* PdFe (space group P4/mmm), on the lattice of NiFe: DFT (PBEsol) net spin moment 0.6 Bohr magnetons per atom; vs observed: unstrained PdFe (CuAu type, P4/mmm): saturation moment per atom 1.53 μB (0 K, ordered state)
* Y2CoIn8 (space group P4/mmm): DFT (PBE) net spin moment 0.0 Bohr magnetons per atom
* CoCrO4 (space group Pnma), +4.5% shear strain between [001] and [100]: revTPSS net spin moment 0.2 Bohr magnetons per atom
* CaMnBi2 (space group P4/nmm), +1.5% shear strain between [110] and [001]: r2SCAN meta-GGA (remark: not the ground state) net spin moment 1.1 Bohr magnetons per atom
* MnAu$_3$ (space group Cmmm): DFT (PBEsol) (remark: not the ground state) net spin moment 1.1 Bohr magnetons per atom
* MgCoO$_2$ (space group P3m1): revPBE (remark: not the ground state) net spin moment 0.8 Bohr magnetons per atom
* Ba$_2$ZrOsO$_6$ (space group Fm$\bar{3}$m), at p = 1.5 GPa: LAK net spin moment 0.2 Bohr magnetons per atom
* Na2Co3PdO6 (space group C2/m): r2SCAN meta-GGA net spin moment 0.2 Bohr magnetons per atom
* BiMnCrO$_6$ (space group P4$_2$nm): PBE+U net spin moment 0.0 Bohr magnetons per atom
* FeCoF4 (space group Cmmm), -1.6% uniaxial strain along [010]: SCAN net spin moment 0.2 Bohr magnetons per atom
* monoclinic MnSb2S4 (space group C2/m), -0.75% biaxial strain in the (001) plane: HSEsol net spin moment 0.7 Bohr magnetons per atom
* La$_4$MnFe$_3$Si$_4$ (space group P$\bar{4}$m2), +4.5% (110) biaxial strain, out-of-plane dimension fixed: DFT (PBEsol) net spin moment 0.1 Bohr magnetons per atom
* Tl$_2$InVF$_6$ (space group Fm$\bar{3}$m): DFT (PBEsol) net spin moment 0.2 Bohr magnetons per atom
* Fe$_3$CoPt$_4$Ag$_4$ (space group Pmm2): r2SCAN meta-GGA net spin moment 1.1 Bohr magnetons per atom
* As$_2$TaOsO$_8$ (space group I$\bar{4}$), lattice parameters set to Sb$_2$TaOsO$_8$ values: DFT (PBE) net spin moment 0.1 Bohr magnetons per atom
* FePtMn$_2$ (space group F$\bar{4}$3m): WC net spin moment 1.9 Bohr magnetons per atom
* Ba$_3$RuMnO$_7$ (space group I4mm): r2SCAN meta-GGA net spin moment 0.5 Bohr magnetons per atom
* Ca2Ti2MnO8 (space group C2/m), +2% biaxial strain in the (001) plane: r2SCANh net spin moment 0.2 Bohr magnetons per atom
* MnFe2CoB2 (space group Cm), +1.6% biaxial strain in the (001) plane, other dimensions held: DFT (PBE) net spin moment 0.9 Bohr magnetons per atom
* α-Sr$_2$VO$_4$: DFT-LDA net spin moment 0.1 Bohr magnetons per atom
* Fe5Pt3Ni2 (space group P4/mmm): DFT (PBEsol) net spin moment 1.6 Bohr magnetons per atom
* Li$_2$ZnCrF$_7$ (space group Ima2): r2SCAN meta-GGA net spin moment 0.3 Bohr magnetons per atom
* Cs2AgMnF6 (space group Fm-3m): DFT-LDA net spin moment 0.4 Bohr magnetons per atom
* IrCo (space group R$\bar{3}$m), uniaxial strain ε = -1.2% along [0001]: DFT (PBE) net spin moment 0.0 Bohr magnetons per atom
* KFeCr$_2$O$_8$ (space group C2/m): DFT (PBE) net spin moment 0.4 Bohr magnetons per atom
* Cs2CrCl4 (space group I4/mmm): DFT-LDA net spin moment 0.6 Bohr magnetons per atom
* CsFeV$_2$O$_7$ (space group P2/c): PBE+U net spin moment 0.0 Bohr magnetons per atom
* WReSe$_4$ (space group P$\bar{6}$m2): rev-vdW-DF2 net spin moment 0.1 Bohr magnetons per atom
* RuNiPd (space group Fmm2): AM05 net spin moment 0.0 Bohr magnetons per atom
* ErTlSe2 (space group R-3m): DFT (PBEsol) net spin moment 0.7 Bohr magnetons per atom
* Ti$_2$Nb$_2$Co$_5$Ni (space group P4/mmm), uniaxial strain ε = +1.5% along [110]: DFT (PBE) net spin moment 0.4 Bohr magnetons per atom
* Fe4PtNi3 (space group Cmmm): DFT (PBEsol) net spin moment 1.6 Bohr magnetons per atom